Q: What does HSE06 give for (V_O + F) near the interface of amorphous SiO2 with overlying orthorhombic Hf0.5Zr0.5O2(100) (1.8 Å into the orthorhombic Hf0.5Zr0.5O2 from interface 1) (remark: one site in one model; this method missed its lab check)?
A: The ε(+1/0) − E_VBM (orthorhombic Hf0.5Zr0.5O2) is 5.08 eV.

Task: estimate the r2SCAN result for an O vacancy near the interface of orthorhombic Hf0.5Zr0.5O2(100) on amorphous Al2O3 (3.9 Å into the amorphous Al2O3 from interface 2, at a site bonded to 3 Al) (remark: one site in one model; a nearby site is lower; a lower state of another sort isn't counted; includes a wider rearrangement of the stack; not converged with the cell's size; a lower structure may be missing; the same calculation in HSE06 missed its lab check).
Answer: ε(+2/0) − E_VBM (orthorhombic Hf0.5Zr0.5O2) 3.40 eV